Computed values

Crystal & Space group & System & Theory & Formation energy [eV] \\
\hline
BaSrNb$_{2}$O$_{6}$ & #225 & neutral O$_\text{i}$ defect, pure-element reservoirs, 30-atom supercell & MACE-MPA-0 (machine-learned potential) & -1.9 \\